{"compound": "2×1-reconstructed Ge(100) with each dimer atom terminated by one H", "system": "reaction Ge-H* + GaMe3 → Ge-Me* + GaHMe2 (ligand's swap with surface hydrogen), 1.28 nm² surface cell", "method": "transition-state theory on rev-vdW-DF2//r2SCAN+rVV10", "remark": "not checked against measurements", "log10 of the reaction rate per free site in s⁻¹ from the gas at 1 Torr and 100 °C": -10.2, "log10 of the reaction rate per free site in s⁻¹ from the gas at 1 Torr and 200 °C": -8.2, "log10 of the reaction rate per free site in s⁻¹ from the gas at 1 Torr and 300 °C": -6.9, "log10 of the reaction rate per free site in s⁻¹ from the gas at 1 Torr and 400 °C": -5.9, "log10 k (s⁻¹) for barrier crossing from the adsorbed state, 100 °C": -2.7, "log10 k (s⁻¹) for barrier crossing from the adsorbed state, 200 °C": 0.4}
{"compound": "amorphous SiO2 with 4.1 OH per nm²", "system": "etch step (*O)3SiF + CF2(g) → (*O)2SiF-CF2-*O (CF2 inserting into the Si-O back bond), at a site with one Si that starts bonded to F at 1.58, O at 1.60, O at 1.61 and O at 1.63 Å, whose 1.60 Å bond breaks, 1.45 nm² cell", "method": "transition-state theory on r2SCAN+rVV10", "remark": "this method missed its lab check on barriers; one patch of a glass that a learned potential made; one site of one small amorphous model; the reference surface relaxed to a lower form; the surface is metastable, as it has a lower form", "log10 of the reaction rate per free site in s⁻¹ from the gas phase at 1 Torr and 25 °C": -6.2, "log10 of the reaction rate per free site in s⁻¹ from the gas phase at 1 Torr and 250 °C": -3.3, "log10 of the reaction rate per free site in s⁻¹ from the gas phase at 1 Torr and 600 °C": -1.6, "log₁₀ of the surface reaction rate constant k (s⁻¹) from the adsorbed state at 25 °C": 1.3, "log₁₀ of the surface reaction rate constant k (s⁻¹) from the adsorbed state at 250 °C": 5.4}
{"compound": "dimerized Si(100)-(2×1) with one terminal Si-F bond per dimer atom", "system": "etch step (*Si)2SiF2 + Cl2(g) → (*Si)SiClF2 + *SiCl (Cl2 breaking the Si-Si back bond; once the site has reacted with 1 F2), 1.18 nm² surface cell", "method": "transition-state theory on HSE06-D3(BJ)//r2SCAN+rVV10 with a ωB97M-V cluster correction", "remark": "r2SCAN+rVV10 missed its lab check on barriers; a lower path may exist; for an etchant aimed at that atom, though a free one may go elsewhere", "log10 of the reaction rate per free site in s⁻¹ from the gas phase at 1 Torr and 25 °C": -16.6, "log10 of the reaction rate per free site in s⁻¹ from the gas phase at 1 Torr and 250 °C": -8.4, "log10 of the reaction rate per free site in s⁻¹ from the gas phase at 1 Torr and 600 °C": -3.9, "log₁₀ of the surface reaction rate constant k (s⁻¹) from the adsorbed state at 25 °C": -10.2, "log₁₀ of the surface reaction rate constant k (s⁻¹) from the adsorbed state at 250 °C": -0.7}